Simulation summary

1. aluminum substituting for indium near the interface of amorphous HfO<sub>2</sub> on amorphous In<sub>2</sub>O<sub>3</sub>, 0.3 Å into the amorphous In2O3 from interface 1: r2SCAN (remark: one site in one model; shallow levels aren't counted) stable charge across the gap of amorphous In2O3 0.00 e